Computed values

According to r²SCAN+rVV10, a single Al adatom on freestanding graphene with one C vacancy, lattice expanded 4% in both in-plane directions (where it lands) (remark: this method missed its lab check) has a vertical distance from the sheet midplane of 0.48 angstrom.

According to r²SCAN+rVV10, the reaction Al* + pyridine(g) → Al(py)* (py = pyridine) at a top Al atom (originally bonded to 5 F) on alpha-AlF3(11-20) (1.39 nm² cell) (remark: not checked against measurements) has a ligand-uptake reaction energy of -2.10 eV.

At the DFT (r2SCAN) level, a Zn atom (bonded to 4 O; 3.86 Å from the defect) at an O vacancy holding one H (charge +1; as H on metal; the missing O was bonded to 1 In and 2 Zn; nearest metals Zn at 1.8 Å, Zn at 1.9 Å, In at 2.8 Å, Zn at 2.8 Å and Zn at 3.3 Å) in a-InGaZnO (In:Ga:Zn = 1:1:2) (remark: such values missed their lab check; a learned potential made the glass) shows a ⁶⁷Zn quadrupole coupling constant (C_Q) of -20.9 MHz and a quadrupole asymmetry parameter η of 0.57.

According to scalar-relativistic r²SCAN, an isolated Sb⁰–Sb⁰ atom pair (lowest electronic state found, relative to the separate atoms) (remark: not checked against measurements) has an interaction energy at a separation of 2.4 Å of -2.691 eV.